{"formula": "Sn2GeC5", "sg": "P3m1, no. 156", "xc": "r²SCAN", "remark": "doubtful: it includes the strain energy of another functional's geometry", "formation enthalpy [eV per atom]": 1.2}
{"formula": "ordered In0.4Ga0.2Al0.4As", "sg": "R3m, no. 160", "case": "(11-20) plane strained biaxially by -3%", "xc": "GGA-PBEsol", "out-of-plane strain normal to (11-20) [%]": 2.286}
{"formula": "Cd2GaTaP4", "sg": "Pmm2, no. 25", "case": "using the Cd2GaTaAs4 cell parameters", "xc": "PBE0", "theoretical energy band gap [eV]": 1.5}
{"formula": "LiBO2", "sg": "P21/c", "case": "at 2 GPa", "xc": "GGA-PBEsol", "maximum distance from B to its first-shell neighbors [angstrom]": 1.410, "relative volume change [%]": -5.681}
{"formula": "Ti3V2Si3", "sg": "P63/mcm", "case": "+3% biaxial strain in the (10-10) plane", "xc": "GGA-PBE", "volume per atom [Å³ per atom]": 15}
{"formula": "antifluorite Be2C", "case": "-1.5% strain applied along the [111] axis", "xc": "GW (G0W0@PBEsol)", "theoretical direct gap Eg,dir [eV]": 5.173}
{"formula": "Al3PAs2", "sg": "Imm2, no. 44", "xc": "DFT-LDA", "formation enthalpy [eV per atom]": -0.5}
{"formula": "Ruddlesden-Popper Sr2HfO4", "sg": "I4/mmm", "case": "-1.6% biaxial strain in the (100) plane", "xc": "HSE06@PBE", "theoretical energy band gap [eV]": 5.5}
{"formula": "NbWV2O8", "sg": "P2/m, no. 10", "case": "+2% uniaxial deformation along [100], cell otherwise fixed", "xc": "GGA-PBE", "magnetic moment [μ_B/atom]": 0.3}
{"formula": "ordered ZnSn0.5Si0.5N2", "sg": "Pc, no. 7", "xc": "LAK", "hole eff. mass (directional harmonic avg.) [m_e]": 0.662}
{"formula": "HfGeSi4N8", "sg": "Pm, no. 6", "xc": "GFN1-xTB (tight binding)", "volume per atom [Å³ per atom]": 12}
{"formula": "TiVO4", "sg": "I-4m2, no. 119", "case": "+1.2% strain applied along the [001] axis", "xc": "GGA-PBE", "cell parameter a [angstrom]": 3.754, "c [angstrom]": 9.681, "mass density [g/cc]": 3.964, "mean distance to the closest neighbouring atom [angstrom]": 1.925, "minimum distance from O to its nearest neighbors [angstrom]": 1.917, "maximum distance from O to its first-shell neighbors [angstrom]": 2.030}
{"formula": "ordered PbS0.75Se0.125Te0.125", "sg": "R-3m, no. 166", "case": "-1.5% strain applied along the [0001] axis", "xc": "GGA-PBE", "average electron effective mass [m_e]": 0.15}
{"formula": "Cd3SnTe4", "sg": "Pm-3m", "xc": "GGA-PBEsol", "mass density [g/cc]": 7.195, "mean distance to the closest neighbouring atom [angstrom]": 3.032, "cell parameter a [angstrom]": 6.064, "Cd-site bond length averaged over the 6 nearest neighbours [angstrom]": 3.032}
{"formula": "delta′-NbN", "sg": "P63/mmc", "xc": "GGA-PBEsol", "remark": "without LO-TO splitting", "top zone-centre optical mode [1/cm]": 662}
{"formula": "AgLiClBr", "sg": "P3m1", "case": "+3% biaxial strain in the (10-10) plane", "xc": "PET-OMAD-S (machine-learned potential)", "remark": "without LO-TO splitting", "top zone-centre optical mode [1/cm]": 281}
{"formula": "Hf6CoNi3Si6", "sg": "Cm, no. 8", "case": "(001) plane strained biaxially by +1.5%", "xc": "GGA-PBEsol", "maximum distance from Si to its first-shell neighbors [angstrom]": 2.979, "out-of-plane strain normal to (001) [%]": -0.964}
{"formula": "rock-salt CaTe", "sg": "Fm-3m, no. 225", "case": "-1% strain applied along the [001] axis", "xc": "GGA-PBEsol", "strain energy [meV atom⁻¹]": 0.963, "axial stress under uniaxial loading (tensile positive) [GPa]": -0.961}
{"formula": "Ni3Ag3Sn2", "sg": "Pmm2", "xc": "DFT-LDA", "density of states N(E) averaged over approximately EF ± 0.2 eV [states/eV per atom]": 0.580}
{"formula": "YMn2Sb2", "sg": "P-3m1", "xc": "PET-OMat-S (machine-learned potential)", "lowest zone-centre optic mode frequency (negative when imaginary) [1/cm]": 60.67}
{"formula": "MoCrSb4", "sg": "P2, no. 3", "case": "(010) plane strained biaxially by -1%", "xc": "GGA-PBE", "magnetic moment [μ_B/atom]": 0.0}
{"formula": "TiSiC2", "sg": "P63mc, no. 186", "case": "using the HfSiC2 cell parameters", "xc": "GGA-PBE", "average electron effective mass [m_e]": 0.51}
{"formula": "AuCr2FeO4", "sg": "C2/m, no. 12", "xc": "GGA-PBE", "magnetic moment [μ_B/atom]": 1.1}
{"formula": "In2GaAlO6", "sg": "R3", "xc": "HSE03", "theoretical energy band gap [eV]": 3.5}
{"formula": "SrNi2B2O7", "sg": "C2, no. 5", "xc": "PBE+U", "cell parameter a [angstrom]": 8.657, "b-axis length [angstrom]": 4.999, "c [angstrom]": 8.752, "conventional unit-cell parameter β [degrees]": 109.1}
{"formula": "K6NbSbSe8", "sg": "R3, no. 146", "xc": "PET-MAD-S 1.6 (machine-learned potential)", "formation enthalpy [eV per atom]": -1.2}
{"formula": "ordered TlAl0.5Ga0.5SeTe", "case": "2D slab", "xc": "GGA-PBE", "average electron effective mass [m_e]": 0.17}
{"formula": "cubic NaTaO3", "sg": "Pm-3m, no. 221", "xc": "GGA-PBEsol", "theoretical direct gap Eg,dir [eV]": 3.001, "measured": "NaTaO3 (orthorhombic perovskite, Pnma): band gap = 4.0 eV"}
{"formula": "CaTi2Sn2", "sg": "P4/nmm, no. 129", "xc": "SevenNet-0 (machine-learned potential)", "volume per atom [Å³ per atom]": 25}
{"formula": "Si", "sg": "Ia-3, no. 206", "case": "(001) plane strained biaxially by -1.5%", "xc": "DFT-LDA", "strain energy [meV atom⁻¹]": 4.920, "mean in-plane stress σ∥ (positive = tensile) [GPa]": -3.077}
{"formula": "Sb4Bi3Cl3", "sg": "C2/m", "xc": "PET-OMat-S (machine-learned potential)", "formation enthalpy [eV per atom]": -0.2}
{"formula": "GaPO4", "sg": "P3121, no. 152", "case": "pressurized to 15 GPa", "xc": "GGA-PBEsol", "cell parameter a [angstrom]": 4.437, "c [angstrom]": 10.66, "mass density [g/cc]": 4.513, "mean distance to the closest neighbouring atom [angstrom]": 1.579, "Ga-site bond length averaged over the 4 nearest neighbours [angstrom]": 1.817, "measured": "GaPO4 (trigonal (quartz form), P3121) at ambient pressure: density = 3.54 g/cm³ (X-ray density)"}